Computed values

Compound & Space group & Theory & Result \\
\hline
Ru4RhGa5 & P4/mmm & r2SCAN & number of electrons in occupied 4p states per Ga atom 2.0; normalized first moment of the occupied Ga 4p projected density of states about E$_{F}$ -4.09 eV \\
AsI$_{2}$PZn$_{4}$ & I$\bar{4}$, No. 82 & r²SCAN+rVV10 shifted to the HSE06 gap & long-wavelength index of refraction 2.56; optical permittivity ε$_{opt}$ 6.56; n at 589 nm 2.77; Δn(λ → ∞) 0.008; Δn at 589 nm 0.016; photon energy at which the direct absorption coefficient reaches 1 μm⁻¹ 2.64 eV \\
Na6Mn3Br14 & P3 & HSE06 & theoretical direct band gap 1.33 eV \\
silver gold telluride AgAu$_{2}$Te$_{4}$ & I4$_{1}$/a, No. 88 & r²SCAN+rVV10 & resistivity–mean free path product along the worst axis 120 ×10⁻¹⁶ Ω m² \\